Calculated properties

| formula | space group | theory | direct absorption onset at α = 1 μm⁻¹ [eV] | calculated absorption onset energy minus bandgap [eV] | direct absorption onset at α = 10 μm⁻¹ [eV] | coefficient of direct absorption for 589 nm light [per μm] | photovoltaic efficiency limit of a 0.5 μm film from direct optical transitions [%] |
|---|---|---|---|---|---|---|---|
| HgZnCr2O8 | P-3m1 | r2SCAN shifted to the HSE06 gap | 3.34 | 0.24 | 3.47 | 0.00 | 1.9 |